Simulation summary

- clean Cu(100) single-crystal surface, ordered monolayer of the phosphonic acid C11H25O3P (R-PO(OH)2 → RPO3H* + ½ H2, R = undecyl), grafting density 4.51 molecules/nm², 2 per simulation cell: BEEF-vdW on rev-vdW-DF2 geometries (remark: this kind of calculation missed its lab check; such changes were mostly too negative) work function difference (coated minus uncoated) -0.68 eV
- otherwise H-covered Si(110), reaction SiH4(g) → SiH3* + H* (dissociative adsorption; SiH3 goes to the Ge atom and H to the Si atom) at two bonded surface atoms (bare Si and bare Ge), 1.25 nm² cell: HSE06-D3(BJ)//r²SCAN+rVV10 (remark: r2SCAN+rVV10 missed its lab check on barriers) surface reaction barrier from the adsorbed reactant, E<sub>act</sub> 0.46 eV, apparent activation energy (TS relative to the separated reactants) 0.00 eV, backward reaction barrier 2.16 eV, energetic span of the reaction path (largest rise from any state to a later one) 0.46 eV
- gas-phase ion-pair formation e⁻ + Ru(allyl)Br(CO) → Ru(allyl)(CO)⁺ + Br⁻ + e⁻: ωB97M-V//ωB97X-D3(BJ) (remark: not checked against measurements) thermochemical threshold E<sub>th</sub>(0 K) 7.03 eV
- the Σ67 (776)[1-10] symmetric tilt grain boundary in bcc Mo: PBEsol + Landauer transport (remark: the same calculation in r2SCAN missed its lab check) area-normalized resistance 0.745 fΩ m², mean electron reflectivity 48.3 %, Landauer conductance per unit area 0.6482 ×10¹⁵ S/m²
- gaseous CuCp(OH), name: (cyclopentadienyl)(hydroxo)copper: r²SCAN-D4//ωB97X-D3(BJ) (remark: not checked against measurements; the double hybrid and the other functionals disagree) vertical EA 1.54 eV, EA (adiabatic, to the rearranged anion) 2.02 eV, anion VDE (rearranged anion structure) 2.41 eV
- gas-phase dissociative electron attachment e⁻ + SnMe3(OSiMe3) → SnMe3 + OSiMe3⁻: r²SCAN-D4//ωB97X-D3(BJ) (remark: not checked against measurements) thermochemical threshold E<sub>th</sub>(0 K) 1.33 eV
- CH<sub>3</sub>C(CH)C(CH<sub>2</sub>)CH<sub>3</sub> + O → CH<sub>3</sub>C(CH)C(CH)CH<sub>3</sub> + OH reaction with all species adsorbed on Ru(10-11): rev-vdW-DF2 transition-state C–H bond length for the bond being broken 1.41 Å, hydrogen-oxygen distance in the activated complex (bond being formed) 1.41 Å, rigid-slab imaginary frequency at the first-order saddle point, given as a positive number 1444 cm-1, net charge on the adsorbate at the saddle point (Bader partitioning) -1.36 e, E<sub>ZPE</sub>(TS) − E<sub>ZPE</sub>(IS) -0.17 eV
- Y-doped wurtzite GaN with Y on 16.7% of cation sites, zero pressure, one Ga<sub>40</sub>Y<sub>8</sub>N<sub>48</sub> SQS: PBEsol (remark: not checked against measurements) electromechanical coupling coefficient k_t² 5.5 %